The initial uptake of tricarbonyl(trimethylenemethane)ruthenium after the inhibitor bis(dimethylamino)dimethylsilane (100 Pa; a full layer wherever it stays) on bare Ru(0001) surface versus a methylated amorphous SiO2 surface used to model SiOCH, with 2.8 Si-CH3 and 1.4 OH per nm² (gas-phase precursor at a pressure of 10 Pa) was studied in transition-state theory on rev-vdW-DF2//r2SCAN+rVV10 (no better than guessing on published processes) (remark: this method missed its lab check on sticking probabilities; first steps on ideal surfaces, not a film's selectivity; one patch of a glass that a learned potential made; the limits are for a further step that takes 1 s or no time; the slab may have a lower form; this approach missed its lab check on selectivity; uptake on Ru(0001) may be too high; uptake on SiOCH may be too high), where its lower limit of log10 of the uptake-rate ratio Ru(0001)/SiOCH at 150 °C equals 8.7 and its upper bound for the uptake rate on Ru(0001) relative to that on SiOCH, as log10, at 150 °C equals 9.8.